Calculated properties

| compound | case | functional | result |
|---|---|---|---|
| wurtzite AlN with Sc on 41.7% of the cation sites | (0001) film at +2% biaxial strain, one quasi-random Al28Sc20N48 cell | r²SCAN+rVV10 | mean Bader charge on Al atoms 2.49 e; mean Bader charge on Sc atoms 1.89 e; mean Bader charge on N atoms -2.24 e |
| Ga-substituted AlN in the zinc blende structure, with a Ga cation site fraction of 33.3% | fully relaxed Al32Ga16N48 supercell, one special quasi-random structure | r²SCAN+rVV10 | mean Bader charge on Al atoms 2.49 e; mean Bader charge on Ga atoms 1.64 e; mean Bader charge on N atoms -2.21 e |
| zinc blende AlN with B on 16.7% of the cation sites | stress-free, one quasi-random Al40B8N48 cell | r²SCAN+rVV10 | mean Bader charge on Al atoms 2.49 e; mean Bader charge on B atoms 2.18 e; mean Bader charge on N atoms -2.44 e |
| wurtzite AlN doped with 16.7% In on the cation sites | (0001) film, +1% biaxial strain, one Al40In8N48 SQS | r²SCAN+rVV10 | mean Bader charge on Al atoms 2.49 e; mean Bader charge on In atoms 1.55 e; mean Bader charge on N atoms -2.34 e |
| w-Al0.75Sc0.25N with 4.17% P on the anion sublattice | fully relaxed Al36Sc12P2N46 supercell, one special quasi-random structure | r²SCAN+rVV10 | mean Bader charge on Al atoms 2.49 e; mean Bader charge on Sc atoms 1.89 e; mean Bader charge on N atoms -2.34 e; mean Bader charge on P atoms -2.18 e |
| O-substituted wurtzite Al0.75Sc0.25N (anion-site fraction 6.25%) with compensating cation vacancies (cation-site fraction 2.08%) | (0001) film, 0% biaxial strain, one Al35Sc12N45O3 SQS | r²SCAN+rVV10 | mean Bader charge on Al atoms 2.50 e; mean Bader charge on Sc atoms 1.90 e; mean Bader charge on N atoms -2.34 e; mean Bader charge on O atoms -1.59 e |
| wurtzite Al0.67Sc0.33N doped with 8.33% In on the cation sites | fully relaxed Al28Sc16In4N48 supercell, one special quasi-random structure | r²SCAN+rVV10 | mean Bader charge on Al atoms 2.49 e; mean Bader charge on Sc atoms 1.88 e; mean Bader charge on In atoms 1.52 e; mean Bader charge on N atoms -2.21 e |
| wurtzite AlN doped with 8.33% Sc on the cation sites | (0001) film, -3% biaxial strain, one Al44Sc4N48 SQS | r²SCAN+rVV10 | mean Bader charge on Al atoms 2.50 e; mean Bader charge on Sc atoms 1.86 e; mean Bader charge on N atoms -2.45 e |
| wurtzite AlN doped with 8.33% Y on the cation sites | (0001) film, -3% biaxial strain, one Al44Y4N48 SQS | r²SCAN+rVV10 | mean Bader charge on Al atoms 2.50 e; mean Bader charge on Y atoms 1.95 e; mean Bader charge on N atoms -2.45 e |
| rocksalt AlN co-doped with 8.33% Hf on the cation sublattice and 8.33% C on the anion sublattice | fully relaxed Al44Hf4C4N44 supercell, one special quasi-random structure | r²SCAN+rVV10 | mean Bader charge on Al atoms 2.53 e; mean Bader charge on Hf atoms 2.31 e; mean Bader charge on N atoms -2.49 e; mean Bader charge on C atoms -2.81 e |
| Al-doped antipolar orthorhombic Pbca HfO2 with 6.25% Al on the cation sites and 1.56% charge-compensating O vacancies on the O sites | -2% biaxial strain relative to the polar phase's (001) plane, lowest-energy orientation for this phase, one Hf30Al2O63 SQS cell | r²SCAN+rVV10 | mean Bader charge on Al atoms 2.60 e; mean Bader charge on Hf atoms 2.72 e; mean Bader charge on O atoms -1.38 e |
| Mg/Zr co-substituted wurtzite AlN with cation-site fractions of 8.33% Mg and 8.33% Zr | (0001) film, -3% biaxial strain, one Al40Mg4Zr4N48 SQS | r²SCAN+rVV10 | mean Bader charge on Al atoms 2.50 e; mean Bader charge on Mg atoms 1.69 e; mean Bader charge on Zr atoms 2.27 e; mean Bader charge on N atoms -2.41 e |